{"compound": "tin monoxide", "space_group": "#148", "method": "HSE06", "calculated E_g (direct) [eV]": 2.52, "lab value": "SnO (P4/nmm): smallest direct gap 2.27 eV"}